Calculated properties

Within B3LYP-D4/C-PCM with 12 explicit outer waters, [TaO(HPO₄)(OH)₃(H₂O)]²⁻ in aqueous solution (octahedral, singlet, ligand bound by 1 phosphoryl O, protonated at phosphoryl O; ligand, in any protonation state: phosphate) is found to have a mean bond length from Ta to the ligand's phosphoryl O of 2.026 Å, a mean bond length from Ta to oxo of 1.802 Å, a mean bond length from Ta to hydroxide of 2.010 Å, a mean bond length from Ta to water of 2.396 Å, a number of hydrogen bonds donated to the outer waters of 4 and a number of hydrogen bonds accepted from the outer waters of 12.